DFT results

Calculations on CuSb3 (R-3m) with r2SCAN+rVV10 yield a net spin moment of 0.00 μ_B/atom.
Calculations on HfFe6Al6 (Immm) with r2SCAN yield a net spin moment of 0.91 μ_B/atom.